{"compound": "amorphous indium gallium zinc oxide with an atomic ratio of In:Ga:Zn = 4:1:1", "system": "interstitial H (charge 0; as H on metal; nearest metals Zn at 1.7 Å, In at 2.7 Å, In at 2.7 Å, In at 2.8 Å and In at 3.0 Å)", "method": "LAK on r²SCAN geometries", "remark": "not checked against measurements; a learned potential made the glass; this form is never the stable one in HSE06", "rms EPR linewidth ΔB_rms (whole pattern, In, Ga and H hyperfine structure) [mT]": 18.3, "residual In, Ga and H hyperfine-induced ESR width without the dominant nucleus (SD of the full spectrum about its centre) [mT]": 10.7, "participation ratio (PR) of the spin density as a fraction of a roughly 170-atom cell": 0.027}
{"compound": "amorphous InGaZnO4", "system": "O vacancy (charge +1; the missing O was bonded to 2 Ga and 1 Zn; nearest metals Ga at 1.7 Å, Zn at 1.9 Å, In at 2.8 Å, Ga at 2.8 Å and In at 3.4 Å)", "method": "HSE06 on r²SCAN geometries", "remark": "not checked against measurements; a learned potential made the glass; this form is never the stable one in HSE06", "rms EPR linewidth ΔB_rms (whole pattern, In, Ga and H hyperfine structure) [mT]": 62.7, "residual In, Ga and H hyperfine-induced ESR width without the dominant nucleus (SD of the full spectrum about its centre) [mT]": 15.6, "participation ratio (PR) of the spin density as a fraction of a roughly 170-atom cell": 0.038}
{"compound": "amorphous In-Ga oxide (In:Ga = 1:5)", "system": "O vacancy holding one H (charge 0; as H on metal; the missing O was bonded to 1 In and 3 Ga; nearest metals Ga at 1.9 Å, Ga at 2.1 Å, In at 2.3 Å, Ga at 2.3 Å and In at 3.5 Å)", "method": "DFT-r2SCAN", "remark": "not checked against measurements; a learned potential made the glass; it may ionize in a larger cell; this form is never the stable one in HSE06", "rms EPR linewidth ΔB_rms (whole pattern, In, Ga and H hyperfine structure) [mT]": 131.3, "residual In, Ga and H hyperfine-induced ESR width without the dominant nucleus (SD of the full spectrum about its centre) [mT]": 13.6, "participation ratio (PR) of the spin density as a fraction of a roughly 180-atom cell": 0.027}
{"compound": "amorphous In-Ga-Zn oxide (In:Ga:Zn = 1:3:2)", "system": "O vacancy (charge +1; the missing O was bonded to 2 Ga and 1 Zn; nearest metals Ga at 1.7 Å, Ga at 1.8 Å, Zn at 2.0 Å, Ga at 2.7 Å and Zn at 3.4 Å)", "method": "LAK on r²SCAN geometries", "remark": "not checked against measurements; a learned potential made the glass; this form is never the stable one in HSE06", "rms EPR linewidth ΔB_rms (whole pattern, In, Ga and H hyperfine structure) [mT]": 66.9, "residual In, Ga and H hyperfine-induced ESR width without the dominant nucleus (SD of the full spectrum about its centre) [mT]": 7.2, "participation ratio (PR) of the spin density as a fraction of a roughly 170-atom cell": 0.047}
{"compound": "indium zinc oxide (amorphous, 1 In per 5 Zn)", "system": "O vacancy (charge +1; the missing O was bonded to 4 Zn; nearest metals Zn at 1.8 Å, Zn at 2.1 Å, Zn at 2.3 Å, Zn at 2.6 Å and Zn at 3.6 Å)", "method": "LAK on r²SCAN geometries", "remark": "not checked against measurements; a learned potential made the glass; it may ionize in a larger cell; this form is never the stable one in HSE06", "rms EPR linewidth ΔB_rms (whole pattern, In, Ga and H hyperfine structure) [mT]": 4.6, "residual In, Ga and H hyperfine-induced ESR width without the dominant nucleus (SD of the full spectrum about its centre) [mT]": 2.8, "participation ratio (PR) of the spin density as a fraction of a roughly 150-atom cell": 0.090}
{"compound": "indium gallium oxide (amorphous, 1 In per 1 Ga)", "system": "O vacancy holding one H (charge 0; as H on metal; the missing O was bonded to 3 In and 1 Ga; nearest metals In at 1.6 Å, Ga at 2.2 Å, In at 2.3 Å, In at 3.3 Å and Ga at 3.6 Å)", "method": "DFT-r2SCAN", "remark": "not checked against measurements; a learned potential made the glass; this form is never the stable one in HSE06", "rms EPR linewidth ΔB_rms (whole pattern, In, Ga and H hyperfine structure) [mT]": 349.5, "residual In, Ga and H hyperfine-induced ESR width without the dominant nucleus (SD of the full spectrum about its centre) [mT]": 76.1, "participation ratio (PR) of the spin density as a fraction of a roughly 180-atom cell": 0.040}
{"compound": "amorphous In-Ga-Zn oxide (In:Ga:Zn = 5:1:6)", "system": "O vacancy (charge +1; the missing O was bonded to 3 In and 1 Zn; nearest metals Zn at 1.8 Å, In at 2.3 Å, In at 2.5 Å, In at 2.8 Å and In at 2.9 Å)", "method": "LAK on r²SCAN geometries", "remark": "not checked against measurements; a learned potential made the glass; it may ionize in a larger cell; this form is never the stable one in HSE06", "rms EPR linewidth ΔB_rms (whole pattern, In, Ga and H hyperfine structure) [mT]": 118.0, "residual In, Ga and H hyperfine-induced ESR width without the dominant nucleus (SD of the full spectrum about its centre) [mT]": 15.6, "participation ratio (PR) of the spin density as a fraction of a roughly 160-atom cell": 0.074}
{"compound": "Ga2O3 in the amorphous phase", "system": "O vacancy holding one H (charge 0; as H on metal; the missing O was bonded to 3 Ga; nearest metals Ga at 1.7 Å, Ga at 1.9 Å, Ga at 2.1 Å, Ga at 2.8 Å and Ga at 3.1 Å)", "method": "HSE06 on r²SCAN geometries", "remark": "not checked against measurements; a learned potential made the glass; this form is never the stable one in HSE06", "rms EPR linewidth ΔB_rms (whole pattern, In, Ga and H hyperfine structure) [mT]": 113.0, "residual In, Ga and H hyperfine-induced ESR width without the dominant nucleus (SD of the full spectrum about its centre) [mT]": 50.7, "participation ratio (PR) of the spin density as a fraction of a roughly 180-atom cell": 0.038}
{"compound": "gallium zinc oxide (amorphous, 1 Ga per 2 Zn)", "system": "O vacancy (charge +1; the missing O was bonded to 1 Ga and 2 Zn; nearest metals Ga at 1.7 Å, Zn at 2.0 Å, Zn at 2.3 Å, Ga at 3.2 Å and Ga at 3.5 Å)", "method": "HSE06 on r²SCAN geometries", "remark": "not checked against measurements; a learned potential made the glass; this form is never the stable one in HSE06", "rms EPR linewidth ΔB_rms (whole pattern, In, Ga and H hyperfine structure) [mT]": 74.5, "residual In, Ga and H hyperfine-induced ESR width without the dominant nucleus (SD of the full spectrum about its centre) [mT]": 0.8, "participation ratio (PR) of the spin density as a fraction of a roughly 160-atom cell": 0.039}
{"compound": "amorphous indium gallium zinc oxide with an atomic ratio of In:Ga:Zn = 1:2:1", "system": "O vacancy (charge +1; the missing O was bonded to 1 In, 1 Ga and 1 Zn; nearest metals In at 1.9 Å, Zn at 2.0 Å, Ga at 2.7 Å, Zn at 3.4 Å and Ga at 3.5 Å)", "method": "HSE06 on r²SCAN geometries", "remark": "not checked against measurements; a learned potential made the glass; it may ionize in a larger cell; this form is never the stable one in HSE06", "rms EPR linewidth ΔB_rms (whole pattern, In, Ga and H hyperfine structure) [mT]": 422.4, "residual In, Ga and H hyperfine-induced ESR width without the dominant nucleus (SD of the full spectrum about its centre) [mT]": 13.5, "participation ratio (PR) of the spin density as a fraction of a roughly 170-atom cell": 0.035}
{"compound": "amorphous indium gallium zinc oxide with an atomic ratio of In:Ga:Zn = 3:2:1", "system": "O vacancy holding one H (charge 0; as H on metal; the missing O was bonded to 1 In, 2 Ga and 1 Zn; nearest metals In at 1.8 Å, Ga at 2.0 Å, Zn at 2.2 Å, Ga at 2.5 Å and Ga at 3.5 Å)", "method": "HSE06 on r²SCAN geometries", "remark": "not checked against measurements; a learned potential made the glass; it may ionize in a larger cell; this form is never the stable one in HSE06", "rms EPR linewidth ΔB_rms (whole pattern, In, Ga and H hyperfine structure) [mT]": 154.4, "residual In, Ga and H hyperfine-induced ESR width without the dominant nucleus (SD of the full spectrum about its centre) [mT]": 49.7, "participation ratio (PR) of the spin density as a fraction of a roughly 170-atom cell": 0.050}
{"compound": "amorphous In-Ga-Zn oxide (In:Ga:Zn = 1:1:2)", "system": "interstitial H (charge 0; as H on metal; nearest metals Zn at 1.7 Å, In at 2.2 Å, Zn at 2.4 Å, Zn at 2.6 Å and Zn at 3.2 Å)", "method": "DFT-r2SCAN", "remark": "not checked against measurements; a learned potential made the glass; the structure isn't a minimum in HSE06; this form is never the stable one in HSE06", "rms EPR linewidth ΔB_rms (whole pattern, In, Ga and H hyperfine structure) [mT]": 21.0, "residual In, Ga and H hyperfine-induced ESR width without the dominant nucleus (SD of the full spectrum about its centre) [mT]": 13.6, "participation ratio (PR) of the spin density as a fraction of a roughly 160-atom cell": 0.048}
{"compound": "indium gallium oxide (amorphous, 1 In per 2 Ga)", "system": "O vacancy holding two H (charge +1; as two H on metals; the missing O was bonded to 1 In and 2 Ga; nearest metals Ga at 1.8 Å, In at 2.4 Å, In at 3.1 Å, Ga at 3.3 Å and Ga at 3.4 Å)", "method": "HSE06 on r²SCAN geometries", "remark": "not checked against measurements; a learned potential made the glass; this form is never the stable one in HSE06", "rms EPR linewidth ΔB_rms (whole pattern, In, Ga and H hyperfine structure) [mT]": 19.8, "residual In, Ga and H hyperfine-induced ESR width without the dominant nucleus (SD of the full spectrum about its centre) [mT]": 14.5, "participation ratio (PR) of the spin density as a fraction of a roughly 180-atom cell": 0.015}
{"compound": "gallium zinc oxide (amorphous, 1 Ga per 1 Zn)", "system": "interstitial H (charge 0; with a neutral H atom or a hole on O)", "method": "DFT-r2SCAN", "remark": "not checked against measurements; a learned potential made the glass; such forms are almost never the stable ones; some sites aren't minima in HSE06; some sites ionize in HSE06", "standard deviation σ of the entire electron paramagnetic resonance spectrum due to indium, gallium and hydrogen hyperfine splittings, mean of 8 sites [mT]": 14.5, "minimum standard deviation of the full EPR spectrum due to In, Ga and H hyperfine coupling among 8 sites [mT]": 12.5, "highest root-mean-square width of the overall ESR hyperfine envelope from In, Ga and H nuclei among 8 sites [mT]": 19.4, "site-to-site scatter (1σ, 8 sites) in the standard deviation of the entire EPR pattern arising from In, Ga and H hyperfine interactions [mT]": 2.3}
{"compound": "gallium zinc oxide (amorphous, 1 Ga per 5 Zn)", "system": "O vacancy (charge +1; the missing O was bonded to 4 Zn; nearest metals Zn at 1.8 Å, Zn at 1.9 Å, Zn at 2.4 Å, Zn at 3.0 Å and Zn at 3.1 Å)", "method": "DFT-r2SCAN", "remark": "not checked against measurements; a learned potential made the glass; this form is never the stable one in HSE06", "rms EPR linewidth ΔB_rms (whole pattern, In, Ga and H hyperfine structure) [mT]": 0.4, "residual In, Ga and H hyperfine-induced ESR width without the dominant nucleus (SD of the full spectrum about its centre) [mT]": 0.4, "participation ratio (PR) of the spin density as a fraction of a roughly 150-atom cell": 0.062}
{"compound": "amorphous indium gallium zinc oxide with an atomic ratio of In:Ga:Zn = 5:1:3", "system": "O vacancy holding one H (charge 0; as H on metal; the missing O was bonded to 2 In, 1 Ga and 1 Zn; nearest metals In at 2.0 Å, In at 2.0 Å, In at 2.6 Å, In at 3.3 Å and Ga at 3.5 Å)", "method": "HSE06 on r²SCAN geometries", "remark": "not checked against measurements; a learned potential made the glass; the structure isn't a minimum in HSE06; it may ionize in a larger cell; this form is never the stable one in HSE06", "rms EPR linewidth ΔB_rms (whole pattern, In, Ga and H hyperfine structure) [mT]": 338.9, "residual In, Ga and H hyperfine-induced ESR width without the dominant nucleus (SD of the full spectrum about its centre) [mT]": 105.9, "participation ratio (PR) of the spin density as a fraction of a roughly 170-atom cell": 0.055}
{"compound": "amorphous In-Ga-Zn oxide (In:Ga:Zn = 3:1:2)", "system": "O vacancy (charge +1; the missing O was bonded to 1 In, 1 Ga and 2 Zn; nearest metals Ga at 1.9 Å, Zn at 2.0 Å, Zn at 2.4 Å, In at 2.6 Å and In at 3.4 Å)", "method": "DFT-r2SCAN", "remark": "not checked against measurements; a learned potential made the glass; this form is never the stable one in HSE06", "rms EPR linewidth ΔB_rms (whole pattern, In, Ga and H hyperfine structure) [mT]": 36.4, "residual In, Ga and H hyperfine-induced ESR width without the dominant nucleus (SD of the full spectrum about its centre) [mT]": 10.0, "participation ratio (PR) of the spin density as a fraction of a roughly 170-atom cell": 0.056}
{"compound": "amorphous In-Ga oxide (In:Ga = 2:1)", "system": "O vacancy (charge +1; the missing O was bonded to 3 In and 1 Ga; nearest metals In at 1.9 Å, In at 2.1 Å, Ga at 2.2 Å, In at 2.7 Å and Ga at 3.3 Å)", "method": "HSE06 on r²SCAN geometries", "remark": "not checked against measurements; a learned potential made the glass; this form is never the stable one in HSE06", "rms EPR linewidth ΔB_rms (whole pattern, In, Ga and H hyperfine structure) [mT]": 385.6, "residual In, Ga and H hyperfine-induced ESR width without the dominant nucleus (SD of the full spectrum about its centre) [mT]": 89.4, "participation ratio (PR) of the spin density as a fraction of a roughly 180-atom cell": 0.039}
{"compound": "indium zinc oxide (amorphous, 1 In per 2 Zn)", "system": "O vacancy (charge +1; the missing O was bonded to 4 In; nearest metals In at 1.9 Å, In at 2.0 Å, In at 2.5 Å, Zn at 2.9 Å and In at 3.0 Å)", "method": "LAK on r²SCAN geometries", "remark": "not checked against measurements; a learned potential made the glass; it may ionize in a larger cell; this form is never the stable one in HSE06", "rms EPR linewidth ΔB_rms (whole pattern, In, Ga and H hyperfine structure) [mT]": 281.4, "residual In, Ga and H hyperfine-induced ESR width without the dominant nucleus (SD of the full spectrum about its centre) [mT]": 67.6, "participation ratio (PR) of the spin density as a fraction of a roughly 160-atom cell": 0.060}
{"compound": "amorphous In-Ga-Zn oxide (In:Ga:Zn = 2:3:1)", "system": "O vacancy holding one H (charge 0; as H on metal; the missing O was bonded to 2 In and 2 Ga; nearest metals In at 1.7 Å, Zn at 1.8 Å, Ga at 2.2 Å, Ga at 3.2 Å and Ga at 3.6 Å)", "method": "HSE06 on r²SCAN geometries", "remark": "not checked against measurements; a learned potential made the glass; it may ionize in a larger cell; this form is never the stable one in HSE06", "rms EPR linewidth ΔB_rms (whole pattern, In, Ga and H hyperfine structure) [mT]": 190.0, "residual In, Ga and H hyperfine-induced ESR width without the dominant nucleus (SD of the full spectrum about its centre) [mT]": 28.3, "participation ratio (PR) of the spin density as a fraction of a roughly 170-atom cell": 0.046}
{"compound": "indium zinc oxide (amorphous, 1 In per 3 Zn)", "system": "interstitial H (charge 0; as H on metal; nearest metals Zn at 1.7 Å, Zn at 2.0 Å, Zn at 2.2 Å, Zn at 2.7 Å and Zn at 2.8 Å)", "method": "HSE06 on r²SCAN geometries", "remark": "not checked against measurements; a learned potential made the glass; the structure isn't a minimum in HSE06; this form is never the stable one in HSE06", "rms EPR linewidth ΔB_rms (whole pattern, In, Ga and H hyperfine structure) [mT]": 16.9, "residual In, Ga and H hyperfine-induced ESR width without the dominant nucleus (SD of the full spectrum about its centre) [mT]": 5.0, "participation ratio (PR) of the spin density as a fraction of a roughly 150-atom cell": 0.041}
{"compound": "amorphous indium gallium zinc oxide with an atomic ratio of In:Ga:Zn = 2:1:2", "system": "O vacancy (charge +1; the missing O was bonded to 2 Ga and 1 Zn; nearest metals Ga at 1.7 Å, Zn at 2.0 Å, Ga at 2.3 Å, Zn at 3.0 Å and In at 3.1 Å)", "method": "LAK on r²SCAN geometries", "remark": "not checked against measurements; a learned potential made the glass; it may ionize in a larger cell; this form is never the stable one in HSE06", "rms EPR linewidth ΔB_rms (whole pattern, In, Ga and H hyperfine structure) [mT]": 92.3, "residual In, Ga and H hyperfine-induced ESR width without the dominant nucleus (SD of the full spectrum about its centre) [mT]": 25.3, "participation ratio (PR) of the spin density as a fraction of a roughly 160-atom cell": 0.044}
{"compound": "amorphous indium gallium zinc oxide with an atomic ratio of In:Ga:Zn = 2:1:3", "system": "O vacancy (charge +1; the missing O was bonded to 3 In and 1 Zn; nearest metals In at 2.3 Å, In at 2.4 Å, Zn at 2.5 Å, In at 2.8 Å and Ga at 3.0 Å)", "method": "LAK on r²SCAN geometries", "remark": "not checked against measurements; a learned potential made the glass; this form is never the stable one in HSE06", "rms EPR linewidth ΔB_rms (whole pattern, In, Ga and H hyperfine structure) [mT]": 513.2, "residual In, Ga and H hyperfine-induced ESR width without the dominant nucleus (SD of the full spectrum about its centre) [mT]": 4.1, "participation ratio (PR) of the spin density as a fraction of a roughly 160-atom cell": 0.037}
{"compound": "indium zinc oxide (amorphous, 1 In per 1 Zn)", "system": "O vacancy (charge +1)", "method": "DFT-r2SCAN", "remark": "not checked against measurements; a learned potential made the glass; such forms are almost never the stable ones; most sites may ionize in a larger cell; some sites aren't minima in HSE06", "standard deviation σ of the entire electron paramagnetic resonance spectrum due to indium, gallium and hydrogen hyperfine splittings, mean of 17 sites [mT]": 239.7, "minimum standard deviation of the full EPR spectrum due to In, Ga and H hyperfine coupling among 17 sites [mT]": 18.0, "highest root-mean-square width of the overall ESR hyperfine envelope from In, Ga and H nuclei among 17 sites [mT]": 507.2, "site-to-site scatter (1σ, 17 sites) in the standard deviation of the entire EPR pattern arising from In, Ga and H hyperfine interactions [mT]": 146.2}